First-principles data

| Crystal | Symmetry | Case | Theory | Remark | Result |
|---|---|---|---|---|---|
| W(CO)4* fragmentation step giving W(CO)3* + CO* on an W(110) slab | - | - | harmonic transition-state theory on RPBE//rev-vdW-DF2 | a ligand is bound by another atom than usual | log10 of the forward rate constant in s⁻¹ at 200 °C 7.6; log10 of the forward rate constant in s⁻¹ at 300 °C 8.7; log10 of the forward rate constant in s⁻¹ at 400 °C 9.6 |
| bare (110) face of GaP | - | reaction AsH2C(CH3)3(g) → AsHC(CH3)3* + H* (dissociative adsorption; AsHC(CH3)3 goes to the Ga atom and H to the P atom) at two bonded surface atoms (bare Ga and bare P), 1.25 nm² cell | r2SCAN+rVV10 | its k-points omit Γ, so the gap may be too wide | highest occupied orbital energy E_HOMO of the unreacted slab (vacuum level at zero) -5.79 eV; slab LUMO energy relative to vacuum before the reaction step -3.92 eV |
| Zr_Pt defect 2.3 Å below the Pt(111) surface | - | - | rev-vdW-DF2 | - | height of the zirconium atom over the uppermost atoms of the pristine surface -2.15 angstrom; off-site relaxation distance of zirconium 0.16 angstrom; shortest d(Zr–Pt) 2.75 angstrom; Bader charge of the zirconium atom 1.83 e; largest atomic displacement in the host lattice 0.09 angstrom |
| isolated manganese adatom on the (111) surface of gold subjected to 3% tensile biaxial strain | - | - | transition-state theory on RPBE with r2SCAN+rVV10's prefactor | not checked against measurements; only a scale, as the barrier is under 3 kT | hopping rate per path in the easiest direction at 25 °C 2.4e+11 s⁻¹; hopping rate per path in the easiest direction at 100 °C 3.9e+11 s⁻¹; hopping rate per path in the easiest direction at 250 °C 7.1e+11 s⁻¹; hopping rate per path in the easiest direction at 400 °C 9.8e+11 s⁻¹ |
| GeH2(SiH3)–SiH3 + H2O (aqueous Ge–Si cleavage, SiGe cluster model) | - | no further explicit waters, etchant at 1 mol/L, direct path with no adduct | B3LYP-D4/C-PCM | this method missed its lab check; ωB97M-V's barriers for Ge and SiGe are far above those from measured etch rates | Gibbs free energy increase at 25 °C between the two points that define the ωB97M-V barrier 219.6 kJ/mol |
| cubic BAs | - | diffusion of B-site Ge via B vacancies, path: the lowest for long-range travel, charge -2 | r²SCAN | not checked against measurements | ΔP_min, lowest principal value of the transition-state elastic dipole tensor less the orientational average of the ground-state one (P > 0 for expansion) -3.5 eV; intermediate principal value of the saddle-point elastic dipole tensor relative to the orientation-averaged ground state (positive = expansive) 1.5 eV; largest principal value of the saddle-point elastic dipole tensor relative to the orientationally averaged ground-state dipole tensor (positive for lattice expansion) 10.0 eV |
| interstitial H in amorphous In-W oxide (In:W = 5:1) | - | Fermi level at the conduction band minimum, against ½H2 | HSE06 | a learned potential made the glass; the activation energy is too high, to judge by measurements on In-Ga-Zn oxides | std. dev. over samples of the combined lowest formation energy and long-range migration barrier, charge +1 0.12 eV |
| a Si vacancy near the interface of SiO2 on 4H-SiC(1-100) | - | 5.6 Å into the 4H-SiC from interface 2, at a site bonded to 4 C | HSE06 | one site in one model; the defect moves or rebonds away from this site; this method missed its lab check | Fermi level above the 4H-SiC VBM at which charge states +2 and +1 have equal formation energy 1.28 eV; E_C − E(+2/+1) for 4H-SiC 1.85 eV; +2/+1 trap level above the valence band edge of amorphous SiO2 3.77 eV; E_C − E_t (+2/+1, a-SiO2) 3.70 eV; Fermi level above the 4H-SiC VBM at which charge states +1 and -1 have equal formation energy 2.07 eV; E_C − E(+1/-1) for 4H-SiC 1.07 eV |
| amorphous In-Ga-Zn oxide (In:Ga:Zn = 2:1:3) | - | O atom (bonded to 2 Ga and 1 Zn at 1.86 to 1.95 Å), defect-free, quenched sample 7 | LAK on r2SCAN geometries | such values missed their lab check; a learned potential made the glass | ¹⁷O QCC (C_Q) 3.43 MHz |
| the gas-phase silylation WCl5 + SiH2Cl2 → W(SiHCl2)Cl4 + HCl | - | - | ωB97X-D3(BJ) | an atom bridges the metal and another atom in the product | W–Si internuclear separation for the new bond in the first-listed product 2.49 angstrom; Mayer bond order (MBO) of the newly formed W–Si bond in the first product 0.86; charge on W in the first product from Hirshfeld population analysis 0.36 e |
| neutral 180° wall between polar domains in SnS-structured monolayer PbGeTe2 (top Ge–Te, bottom Pb–Te) | - | started on a row with an upper metal, two walls per 6 cells | PBEsol | not checked against measurements; the wall may be at a saddle, and functionals differ widely | domain-wall energy per unit length (negative when stripes are favoured) 26.55 meV/Å; maximum polar displacement between domain walls normalized to the single-domain value 0.96 |
| reaction Al(Me-amd)Cl2* → AlCl2* + Me-amd* on Al/Cu-terminated θ-CuAl2(101) | - | Me-amd: N,N'-dimethylacetamidinate | harmonic transition-state theory on optB88-vdW//rev-vdW-DF2 | the same calculation in rev-vdW-DF2 missed its lab check on barriers | log10 of the forward rate constant in s⁻¹ at 200 °C 8.2; log10 of the forward rate constant in s⁻¹ at 300 °C 9.1; log10 of the forward rate constant in s⁻¹ at 400 °C 9.8; log10 of the reaction probability per gas-surface collision at 300 °C 0.0 |
| clean (111)-oriented Cu2O surface | - | surface Cu atom (bonded to O, and to Cl of the adsorbate; 0.6 Å below the adsorbate-free surface's top heavy atom) beside reacted Si2Cl6 (split into Cl4Si2 (on Cu and O) and 2 × Cl (on Cu)), coverage 0.81 per nm² | HSE06 ΔSCF on r2SCAN+rVV10 geometries | its lab check passed, but had no case like this; another termination may be more stable; the surface is metastable, as it has a lower form; its calibration, in a metal, may not carry over; other products may be lower; less sure for a transition metal in a compound | Cu 2p3/2 binding energy (referenced to the vacuum level of the adsorbate-free surface, calibrated to one measured line) 937.45 eV |
| wurtzite GaN | - | B atom occupying a Ga lattice site complexed with a Mn atom occupying a Ga lattice site, charge +2, spin 1, about Cs symmetry, nucleus: Ga with 4 N at 1.94 to 2.02 Å, 3.18 Å from the atom with the most spin, mean of 2 alike | DD-PBE0 on HSE06 geometries | the isotropic part lacks core polarization | isotropic hyperfine parameter a(⁶⁹Ga) 23.8 MHz; b(⁶⁹Ga) (axial hf term, A∥ = a + 2b) 1.70 MHz |
| OH-terminated α-cristobalite SiO2(101) with 4.9 single Si-OH groups per nm² | - | band of the Si-O stretch of O bonded to In and Si (one mode per cell) at the reacting site after the step O-SiMe3* + InMe3 → O-InMe2* + SiMe4 (earlier: SiMe3(NMe2) binds at O-H and loses NMe2 as HNMe2), 1.6 nm² cell | rev-vdW-DF2 | not checked against measurements; the product may have lower forms | I_IR per cell (E ⊥ surface) 160 km/mol |
| Al adatom adsorbed above the outer S atomic plane of free-standing monolayer Janus 2H-MoSSe | - | - | HSE06 | depends on the cell's size; not checked against measurements | binding energy of the free neutral atom to the sheet (positive if bound) 1.57 eV |
| β-Ga2O3(010), bare | - | reaction TiCl4 → TiCl3* + Cl* (dissociative adsorption), 1.37 nm² cell | HSE06-D3(BJ)//r2SCAN+rVV10 | not checked against measurements; other bonds change too | product energy referenced to the separated reactants -4.13 eV |
| a single Os adatom at an A step (with a square microfacet) of Os(0001) | - | - | RPBE | the same calculation in r2SCAN+rVV10 missed its lab check on barriers | interlayer hopping barrier E_a, upper step edge → lower terrace 0.999 eV; Ehrlich–Schwöbel barrier via hopping (saddle-point energy at the step minus that on the terrace) -0.150 eV |
| cubic Sc2O3 | Ia-3 | Zr on Sc's site next to Zr on Sc's site, charge 0, on the Sc site with 6 O at 2.08 to 2.16 Å, atom: O with 2 Sc at 2.05 to 2.16 Å and 2 Zr at 2.09 to 2.11 Å, 2.1 Å from the defect | r2SCAN ΔSCF | such values missed their lab check | O 1s core-level shift (CLS) referenced to the ideal bulk crystal 0.42 eV; initial-state contribution to the O 1s core-level shift relative to the perfect crystal 0.47 eV; final-state term of the O 1s CLS (referenced to the defect-free bulk) -0.05 eV |
| elementary step CHCC* → CCC* + H* at the Al/Ru-terminated (110) surface of RuAl | - | - | harmonic transition-state theory on r2SCAN+rVV10//rev-vdW-DF2 | the same calculation in rev-vdW-DF2 missed its lab check on barriers; the slab's lower magnetic state isn't used | log10 of the forward rate constant in s⁻¹ at 200 °C 5.1; log10 of the forward rate constant in s⁻¹ at 300 °C 6.5; log10 of the forward rate constant in s⁻¹ at 400 °C 7.6; log10 of the reverse rate constant in s⁻¹ at 300 °C, per site at unit coverages 6.1 |
| layered hexagonal (held flat) AlN with Mg on 25% of the cation sites and Sn on 25% of the cation sites | - | stress-free, one quasi-random Al24Mg12Sn12N48 cell | HSE06 on r2SCAN+rVV10 geometries | not checked against measurements | valence band offset relative to the wurtzite phase (anion-aligned) 0.43 eV; conduction band minimum relative to that of the wurtzite phase, anion-aligned 0.28 eV |
| alpha-Ge | - | substitutional Pt, in its lowest form at each charge | r²SCAN | the spin is unsure | minimum principal component of the elastic dipole tensor, charge state -1, Fermi level at the valence band maximum (positive for expansion) -5.9 eV; intermediate principal value of the force dipole tensor (elastic dipole, positive for dilation of the crystal) in the -1 charge state, E_F at the valence band top -1.1 eV; P_max(q = -1, E_F = E_VBM), largest eigenvalue of the elastic dipole tensor (positive = expansion) 7.3 eV |
| wurtzite AlN(0001) film sandwiched between Ni-terminated NiSi2(001) electrodes under short-circuit conditions | - | 8 cation planes thick, fluorite-type NiSi2 strained to fit the film, abrupt single-domain model, polarized from bottom to top, with one N vacancy in the outermost layer at the bottom interface, one per 75 Å², neutral cell, planes counted from the interface that the polarization points away from | r2SCAN+rVV10 | not checked against measurements; an electrode reconstructed | band shift due to the defect at cation plane 7, relative to E_F -0.02 eV; band shift due to the defect at cation plane 8, relative to E_F 0.00 eV |
| freestanding Hf0.5Zr0.5O2 membrane with (111) faces and 6 cation layers, derived from the polar oIII polymorph (Pca2_1) | - | polar axis c, Hf and Zr in alternate planes, 1×2 cell, with 2 × (OH⁻ added on the positive face and H⁺ added on the negative face), doped with 2 Y for Hf and 1 O vacancy per 91 Å² cell, dopants in the outermost cation layer at the polarization's negative face | r2SCAN+rVV10 | not checked against measurements; includes a lasting rearrangement of the host | dopant formation energy with bixbyite Y2O3 as source and monoclinic HfO2 as sink -0.756 eV per Y |
| O/Ir(111) at θ = 1/4 ML, fcc hollow sites, (2×2) | - | band of the bend of CH bonded to two C and Ir (mixed with the C-C stretch of CH bonded to two C and Ir; the 2nd highest in wavenumber of 6 such; one mode per cell) at the reacting site after the step RuCp2 → Ru(C5H5)* + C5H5*, 1.0 nm² cell | PBEsol | such values missed their lab check in r2SCAN+rVV10; the product may have lower forms | harmonic vibrational frequency 1295 cm^-1 |
| MgO | Fm-3m | Ga atom occupying a Mg lattice site complexed with a Li atom occupying a Mg lattice site, charge +1, spin 1/2, about Cs symmetry, nucleus: Li with 6 O at 1.96 to 2.31 Å, part of the defect, 2.31 Å from the atom with the most spin | HSE06 | HSE06, which gave the structure, may spread the hole too far | isotropic hyperfine constant a(⁷Li) -5.54 MHz; lithium-7 axial hyperfine parameter (A∥ − a_iso)/2 1.93 MHz; e²qQ/h for ⁷Li -0.06 MHz; local spin population from Voronoi analysis -0.001 electrons; N_s↑ − N_s↓ in the atom's PAW sphere -0.001 electrons; N_p↑ − N_p↓ in the atom's PAW sphere -0.001 electrons |
| monoclinic HfO2 | - | Ag interstitial, charge +2, spin 1/2, about Ci symmetry, nucleus: Hf with 7 O at 2.02 to 2.31 Å, 3.31 Å from the atom with the most spin, mean of 2 alike | HSE06 | - | local spin population from Voronoi analysis -0.001 electrons; d contribution to the site's PAW-sphere spin magnetisation -0.001 electrons |
| bare Cu(100) | - | ordered monolayer of the phosphonic acid C11H23O3P (R-PO(OH)2 → RPO3H* + ½ H2, R = undec-10-enyl), 4.51 molecules per nm², 2 per cell | BEEF-vdW on rev-vdW-DF2 geometries | this kind of calculation missed its lab check; such changes were mostly too negative | coating-induced work function change -0.41 eV |
| amorphous oxide of In and Zn in the atomic ratio 1:2 | - | Zn atom (bonded to 5 O; to 4 O without the defect; 2.14 Å from the defect) at an O vacancy (charge +2; the missing O was bonded to 2 In and 2 Zn; nearest metals Zn at 2.1 Å, Zn at 2.3 Å, In at 2.4 Å, In at 2.4 Å and Zn at 2.8 Å) | r²SCAN | not checked against measurements; a learned potential made the glass; includes a lasting rearrangement of the glass; without the cell's charged background, about 0.2 eV higher per unit of positive charge; with the core hole its sign may differ | initial-state Zn 1s core-level binding energy shift relative to the Zn average in the defect-free film -0.28 eV; initial-state contribution to the Zn 1s binding energy shift, referenced to the same atom with no defect present -0.06 eV |
| bare TiO2(110) in the rutile structure | - | ordered monolayer of the carboxylic acid C3H6O2 (R-COOH → RCOO* + H*, R = ethyl, H* on a surface anion), 5.23 molecules per nm², 2 per cell | rev-vdW-DF2 | this kind of calculation missed its lab check; sensitive to the slab's thickness; such changes were mostly too negative; not every molecule is bonded to the surface; protons moved, so the layer isn't quite the equation's product | work function shift relative to the uncoated surface, from the vacuum potential step in the absence of band bending -2.18 eV |
| excess Be atom in non-crystalline Ta50Si20N30 | - | relaxed from the largest voids, mean over sites | r²SCAN | this method missed its lab check; a learned potential made the glass; single hops understate the barrier to diffusion | smallest single-jump activation barrier 0.98 eV; dissolution energy at the saddle point of the lowest-barrier hop, relative to bulk Be 1.15 eV |
| bare (110)-oriented tantalum surface | - | ordered monolayer of the sulfonic acid C4H10O3S (R-SO3H → RSO3* + ½ H2, R = butyl), 4.35 molecules per nm², 1 per cell | optB88-vdW on rev-vdW-DF2 geometries | this kind of calculation missed its lab check; such changes were mostly too negative; noisy by about 0.05 eV; its size may be too small, as electrons can leak through the layer | coating-induced work function change -3.42 eV |